Task: estimate the PBEsol result for Fe5Co2Pd2Ni [Amm2, No. 38] (-2% strain applied along the [100] axis).
Answer: maximum distance from Co to its first-shell neighbors 2.874 Å and mean transverse normal strain 0.706 %

Task: estimate the PBE result for In3Ga2NSb4 [R3m, No. 160].
Answer: atomic volume 29.6 A^3/atom

Q: What does PBE give for TaSiC2 [P3m1]?
A: The DOS near E_F (about ±0.4 eV) is 0.312 states/eV per atom.

Task: estimate the GFN1-xTB (tight binding) result for ordered Hf0.25Ti0.75O2 [P2, No. 3] (-1% strain applied along the [001] axis).
Answer: energy relative to the unstrained structure 0.566 meV per atom and uniaxial tensile stress (negative in compression) -1.927 GPa